{"compound": "CH3 adsorbed on Ru/Si-terminated CsCl-type RuSi(110) precovered with 12.3 F per nm²", "system": "0.97 nm² cell", "method": "rev-vdW-DF2", "remark": "the surface itself rearranges; the layer rearranges into a lower form than its reference; an adsorbed state may be short-lived; the layer has a lower arrangement that the search missed; may include a further rebuilding of the surface", "shortest C-Ru distance (adsorbate C, surface Ru) [Å]": 2.19, "C–H bond length in the adsorbate [Å]": 1.09}